Simulation summary

crystal & system & method & remark & mean Zn 2p core-level binding-energy shift over 11 Zn sites (relative to the Zn mean in the defect-free film) [eV] & Zn 2p CLS (min. of 11 Zn sites, site BE minus average Zn BE in the defect-free film) [eV] & highest Zn 2p core-level shift among 11 Zn sites, relative to the mean Zn 2p binding energy of the defect-free film [eV] & mean Zn 2p binding energy of the 4 sites bound to 3 O minus that of all Zn atoms in the defect-free film [eV] & mean Zn 2p binding energy of the 7 sites bound to 4 O minus that of all Zn atoms in the defect-free film [eV] \\
\hline
amorphous InGaZnO4 of low density (4.75 g/cm³) & metal atom (of those within 4 Å) whose 1s level changes most at interstitial H (charge +1) & r²SCAN ΔSCF & not checked against measurements; a learned potential made the glass; without the cell's charged background, about 0.2 eV higher per unit of positive charge; some sites aren't minima in HSE06; some sites include a lasting rearrangement of the glass & 0.36 & -0.20 & 0.91 & 0.63 & 0.20 \\